Simulation summary

r²SCAN gives tetragonal Na3Li3B2N4 (No. 81) (ISPIN = 1) a calculated energy band gap of 3.1 eV. r2SCAN+U fit to orders, Monte Carlo gives cubic CsMnF3 (Pm-3m) a Néel temperature from energy mapping of 56 K. Measurements on CsMnF3 (P63/mmc) find a Néel temperature of 53.6 K. r2SCAN+rVV10 gives orthorhombic ZnCN2 (No. 43) a net magnetization of 0.0 Bohr magnetons per atom. r²SCAN predicts that orthorhombic SrV2O6 (No. 36) has a bulk modulus B of 56 GPa. r²SCAN predicts that tetragonal CaCu4Al8 (No. 139) has an enthalpy of formation of -0.3 eV/atom. HSE predicts that CsSrCl3 (P4/mbm) has a calculated energy band gap of 6.6 eV. r²SCAN predicts that hexagonal NbC (No. 194) has a centroid of the occupied niobium d states of -3.85 eV. GGA-PBE gives cubic Ti2MoAl (No. 216) a mass density of 5.67 g/cm^3, a formation energy with respect to competing phases of 178 meV per atom, a cohesive energy Ec of 5.21 eV/atom and a density of states at the Fermi level of 1.36 per eV per atom. rev-vdW-DF2 gives CuBr (Fddd) a net magnetization of 0.0 Bohr magnetons per atom. GGA-PBE predicts that pyrite-type RhTe2 has an enthalpy of formation of -0.4 eV/atom. HSE gives CaWMoO7 (Pma2) a calculated energy band gap of 5.2 eV. r²SCAN predicts that CaBeO2 (P21/c) has a mass density of 3.23 g/cm^3 and a cohesive energy Ec of 5.93 eV/atom.